crystal, case, method, remark, result
a-GaZnO (Ga:Zn = 5:1), "Ga atom (with a share of the trapped electrons; neighbours O at 1.86, 1.90 and 1.91 Å; nearest metal Ga at 2.61 Å; 3.68 Å from the defect) at interstitial H (charge -1; as a hydroxyl; nearest metals Ga at 2.4 Å, Ga at 2.6 Å, Zn at 2.7 Å, Ga at 3.0 Å and Ga at 3.2 Å)", HSE06 on r²SCAN geometries, such values missed their lab check; a learned potential made the glass; metals trap two of the electrons; includes a lasting rearrangement of the glass, ⁷¹Ga quadrupole coupling constant (C_Q) -25.1 MHz; asymmetry parameter of the nuclear quadrupole interaction 0.36
amorphous indium gallium zinc oxide with an atomic ratio of In:Ga:Zn = 1:1:4, "Ga atom (bonded to 4 O; 3.54 Å from the defect) at interstitial H (charge -1; as a hydroxyl; nearest metals Ga at 2.4 Å, Ga at 2.6 Å, Ga at 2.6 Å, Zn at 2.7 Å and Zn at 2.8 Å)", r²SCAN, "such values missed their lab check; a learned potential made the glass; it may ionize in a larger cell; metals trap two of the electrons, and in HSE06 such forms are almost never as stable as charge +1; includes a lasting rearrangement of the glass; the sign means little, as η is near 1", ⁷¹Ga quadrupole coupling constant (C_Q) 10.0 MHz; asymmetry parameter of the nuclear quadrupole interaction 0.94
amorphous indium gallium zinc oxide with an atomic ratio of In:Ga:Zn = 4:1:1, "Ga atom (bonded to 4 O at 1.85 to 1.93 Å), sample 6, generated by quenching, no defect introduced", r²SCAN with semicore states, "such values missed their lab check; a learned potential made the glass; the sign means little, as η is near 1", ⁷¹Ga quadrupole coupling constant (C_Q) 17.3 MHz
a-GaZnO (Ga:Zn = 2:1), "Ga atom (bonded to 4 O; 3.24 Å from the defect) at an O vacancy with one H 2.2 Å away (charge -1; as H on metal; the missing O was bonded to 2 Ga and 1 Zn; the metals nearest to the vacant site are Ga at 1.2 Å, Zn at 1.9 Å, Ga at 2.4 Å, Ga at 2.7 Å and Zn at 3.1 Å)", HSE06 on r²SCAN geometries, "such values missed their lab check; a learned potential made the glass; metals trap two of the electrons; the sign means little, as η is near 1", ⁷¹Ga quadrupole coupling constant (C_Q) -14.4 MHz
amorphous In-Ga-Zn oxide (In:Ga:Zn = 1:4:1), "Ga atom (neighbours O at 1.89, 1.91, 1.99 and 2.06 Å; H at 1.58 Å; nearest metal In at 2.99 Å; 1.58 Å from the defect) at an O vacancy holding one H (charge -1; as H on metal; the missing O was bonded to 2 Ga; nearest metals Ga at 1.9 Å, Ga at 2.3 Å, Zn at 2.6 Å, Ga at 2.9 Å and Zn at 3.0 Å)", HSE06 on r²SCAN geometries, "such values missed their lab check; a learned potential made the glass; metals trap two of the electrons, and in HSE06 such forms are almost never as stable as charge +1", ⁷¹Ga quadrupole coupling constant (C_Q) -20.5 MHz; asymmetry parameter of the nuclear quadrupole interaction 0.10
amorphous In-Ga-Zn oxide (In:Ga:Zn = 2:1:2), "Ga atom (with a share of the trapped electrons; neighbours O at 1.86, 1.90 and 1.93 Å; nearest metal Ga at 2.39 Å; 2.55 Å from the defect) at interstitial H (charge -1; as a hydroxyl; nearest metals Ga at 2.3 Å, Ga at 2.5 Å, Ga at 2.6 Å, Zn at 2.6 Å and In at 2.6 Å)", r²SCAN, "such values missed their lab check; a learned potential made the glass; metals trap two of the electrons, and in HSE06 such forms are almost never as stable as charge +1; includes a lasting rearrangement of the glass", ⁷¹Ga quadrupole coupling constant (C_Q) 21.4 MHz; asymmetry parameter of the nuclear quadrupole interaction 0.79
non-crystalline Ga2O3, "Ga atom (bonded to 4 O; 2.46 Å from the defect) at an O vacancy holding two H (charge +2; as one H on metal and a hydroxyl; the missing O was bonded to 3 Ga; nearest metals Ga at 1.9 Å, Ga at 2.3 Å, Ga at 2.5 Å, Ga at 2.7 Å and Ga at 2.9 Å)", r²SCAN, such values missed their lab check; a learned potential made the glass, ⁷¹Ga quadrupole coupling constant (C_Q) 25.5 MHz; asymmetry parameter of the nuclear quadrupole interaction 0.84
amorphous indium gallium zinc oxide with an atomic ratio of In:Ga:Zn = 2:3:1, "Ga atom (bonded to 4 O; 3.30 Å from the defect) at an O vacancy with one H 3.0 Å away (charge -1; as H on metal; the missing O was bonded to 2 Ga and 1 Zn; the metals nearest to the vacant site are Zn at 1.8 Å, In at 2.0 Å, In at 2.5 Å, Ga at 3.3 Å and Ga at 3.5 Å)", r²SCAN, "such values missed their lab check; a learned potential made the glass; metals trap two of the electrons, and in HSE06 such forms are almost never as stable as charge +1; includes a lasting rearrangement of the glass", ⁷¹Ga quadrupole coupling constant (C_Q) 20.2 MHz; asymmetry parameter of the nuclear quadrupole interaction 0.44
a-InGaO (In:Ga = 1:5), "Ga atom (bonded to 5 O; to 4 O without the defect; 3.79 Å from the defect) at an O vacancy (charge +2; the missing O was bonded to 3 Ga; nearest metals Ga at 1.9 Å, Ga at 1.9 Å, Ga at 2.0 Å, Ga at 3.5 Å and Ga at 3.6 Å)", HSE06 on r²SCAN geometries, "such values missed their lab check; a learned potential made the glass; the sign means little, as η is near 1", ⁷¹Ga quadrupole coupling constant (C_Q) -6.3 MHz
a-InGaO (In:Ga = 1:1), "Ga atom (bonded to 4 O; 2.98 Å from the defect) at an O vacancy with one H 4.3 Å away (charge -1; as H on metal; the missing O was bonded to 1 In and 2 Ga; the metals nearest to the vacant site are Ga at 1.6 Å, Ga at 1.7 Å, In at 1.8 Å, Ga at 2.7 Å and Ga at 4.2 Å)", HSE06 on r²SCAN geometries, "such values missed their lab check; a learned potential made the glass; metals trap two of the electrons, and in HSE06 such forms are almost never as stable as charge +1", ⁷¹Ga quadrupole coupling constant (C_Q) -12.3 MHz
a-GaZnO (Ga:Zn = 1:1), "Ga atom (bonded to 4 O; 3.69 Å from the defect) at an O vacancy holding one H (charge +1; as H on metal; the missing O was bonded to 2 Ga and 1 Zn; nearest metals Ga at 1.8 Å, Zn at 2.0 Å, Ga at 2.8 Å, Ga at 3.5 Å and Ga at 3.6 Å)", r²SCAN, "such values missed their lab check; a learned potential made the glass; the sign means little, as η is near 1", ⁷¹Ga quadrupole coupling constant (C_Q) -10.0 MHz; asymmetry parameter of the nuclear quadrupole interaction 0.97
a-InGaO (In:Ga = 1:2), "Ga atom (bonded to 4 O and 1 H; to 4 O without the defect; 1.78 Å from the defect) at interstitial H (charge -1; as H on metal; nearest metals Ga at 1.6 Å, Ga at 1.8 Å, Ga at 2.9 Å, Ga at 3.1 Å and In at 3.2 Å)", LAK on r²SCAN geometries, "such values missed their lab check; a learned potential made the glass; usually not the lowest form at this charge; includes a lasting rearrangement of the glass; the sign means little, as η is near 1", ⁷¹Ga quadrupole coupling constant (C_Q) 9.5 MHz
a-GaZnO (Ga:Zn = 1:2), "Ga atom (bonded to 4 O; 3.85 Å from the defect) at an O vacancy holding two H (charge 0; as two H on metals; the missing O was bonded to 1 Ga and 3 Zn; nearest metals Ga at 1.8 Å, Zn at 2.1 Å, Zn at 2.2 Å, Zn at 3.1 Å and Zn at 3.2 Å)", HSE06 on r²SCAN geometries, such values missed their lab check; a learned potential made the glass; includes a lasting rearrangement of the glass, ⁷¹Ga quadrupole coupling constant (C_Q) 9.6 MHz
amorphous indium gallium zinc oxide with an atomic ratio of In:Ga:Zn = 1:2:1, "Ga atom (bonded to 4 O; 3.43 Å from the defect) at an O vacancy with one H 3.3 Å away (charge -1; as H on metal; the missing O was bonded to 2 Ga and 1 Zn; the metals nearest to the vacant site are In at 1.5 Å, Ga at 1.8 Å, Zn at 2.1 Å, In at 3.2 Å and Ga at 3.3 Å)", HSE06 on r²SCAN geometries, "such values missed their lab check; a learned potential made the glass; metals trap two of the electrons, and in HSE06 such forms are almost never as stable as charge +1", ⁷¹Ga quadrupole coupling constant (C_Q) -20.5 MHz
amorphous indium gallium zinc oxide with an atomic ratio of In:Ga:Zn = 2:1:3, "Ga atom (bonded to 4 O; 3.26 Å from the defect) at an O vacancy holding one H (charge +1; as H on metal; the missing O was bonded to 1 Ga and 2 Zn; nearest metals Ga at 1.8 Å, Zn at 1.9 Å, Zn at 2.1 Å, Zn at 2.9 Å and Ga at 3.3 Å)", LAK on r²SCAN geometries, such values missed their lab check; a learned potential made the glass, ⁷¹Ga quadrupole coupling constant (C_Q) 9.4 MHz
a-InGaO (In:Ga = 2:1), "Ga atom (bonded to 5 O; 3.72 Å from the defect) at an O vacancy with one H 2.8 Å away (charge -1; as H on metal; the missing O was bonded to 2 In and 2 Ga; the metals nearest to the vacant site are In at 1.8 Å, Ga at 1.9 Å, In at 2.2 Å, Ga at 2.5 Å and Ga at 3.6 Å)", HSE06 on r²SCAN geometries, "such values missed their lab check; a learned potential made the glass; metals trap two of the electrons, and in HSE06 such forms are almost never as stable as charge +1; includes a lasting rearrangement of the glass", ⁷¹Ga quadrupole coupling constant (C_Q) -5.9 MHz
amorphous indium gallium zinc oxide with an atomic ratio of In:Ga:Zn = 3:1:1, "Ga atom (with a share of the trapped electrons; neighbours O at 1.86, 1.90 and 1.92 Å; nearest metal In at 2.66 Å; 1.82 Å from the defect) at an O vacancy (charge 0; the missing O was bonded to 2 In and 1 Ga; nearest metals In at 1.4 Å, Ga at 1.8 Å, In at 2.9 Å, In at 3.3 Å and Zn at 3.5 Å)", r²SCAN, "such values missed their lab check; a learned potential made the glass; includes a lasting rearrangement of the glass; the sign means little, as η is near 1", ⁷¹Ga quadrupole coupling constant (C_Q) 9.6 MHz; asymmetry parameter of the nuclear quadrupole interaction 0.93